Calculated properties

r2SCAN+rVV10 run on zirconium difluoride (space group P63/mmc, #194) finished: magnetic moment = 0.0 μB per atom
DFT (r2SCAN) run on molybdenum monoboride (space group Fm-3m, #225) finished: shear modulus = 177 GPa, Young's modulus = 440 GPa; vs measured: MoB (α, I41/amd): Young's modulus 345 GPa (298 K)
DFT (r2SCAN) run on molybdenum pentoxide (space group Cmmm, #65) finished: largest atomic moment = 0.23 μB, magnetisation = 0.00 T, size of the spin polarisation at Fermi level = 0.00 %, lead of parallel spins over the best other order = -12.6 meV per magnetic atom
DFT (r2SCAN) run on Ca4 O5 Sn1 (space group P21/c, #14) finished: volume = 16 Å³ per atom
DFT (r2SCAN) run on Ag1 B1 I4 (space group P-42c, #112) finished: magnetic moment = 0.0 μB per atom
hybrid DFT (HSE06) run on Cd4 Co1 Mo12 O48 Zn7 (space group C2, #5) (remark: the magnetic order is undecided) finished: largest atomic moment = 2.52 μB, magnetisation = 0.01 T
r2SCAN+rVV10 run on Cu2 O4 Sn1 Zn1 (space group C2/m, #12) finished: computed least direct gap = 0.91 eV
r2SCAN+U run on O3 Ti1 Zr1 (space group P21, #4) finished: magnetic moment = 0.0 μB per atom
r2SCAN+rVV10 run on Al1 As1 In2 P2 (space group P21, #4) finished: computed band gap = 1.6 eV
DFT (r2SCAN) run on Li4 N3 Sb1(010) surface (space group Ibca, #73) finished: surface energy = 1.0 J/m²
DFT (r2SCAN) run on ZnWSiN4 (space group Pc) finished: magnetic moment = 0.0 μB per atom
DFT (r2SCAN) run on ZrTi2C (space group C2/m) finished: formation energy = -0.5 eV per atom
DFT (r2SCAN) run on CrAg (space group C2/m) finished: magnetic moment = 0.0 μB per atom
DFT-PBEsol run on Fe2 Ga1 Nb2 Ru2 Ti1 (space group P-4m2, #115) (remark: the magnetic order is undecided) finished: magnetic moment = 0.0 μB per atom
r2SCAN+rVV10 run on As1 Hg1 Na1 (space group P-62m, #189) finished: bulk modulus = 48 GPa
hybrid DFT (HSE06) run on F12 K1 Li3 Ti2 (space group P312, #149) finished: computed least direct gap = 6.33 eV